Simulation summary

With DFT-r2SCAN, we obtain for EuSeO3 in R3c a site magnetic moment (max.) of 6.75 Bohr magnetons, a μ0M of 1.00 T and a FM stabilisation energy against the most favourable competing order of 2 meV per magnetic atom.
With DFT-r2SCAN, we obtain for Ba2Mn3As4 in Imm2 a formation energy per atom of -0.98 eV per atom.